Simulation summary

[DFT (PBEsol)] zinc-blende GaSb (space group F-43m): cell volume per atom = 28.5 A^3/atom
[PBEsol, at 300 K with vibrations, on the crystal relaxed again in that] B2 CoAl (space group Pm-3m): cell volume per atom = 11.4 A^3/atom